Formula; Space group; System; Theory; Surface energy γ [J/m²]
InAl3P3As; Cm; (010) surface, 6.0 Å film; r2SCAN+D3(BJ)-ATM; 1.07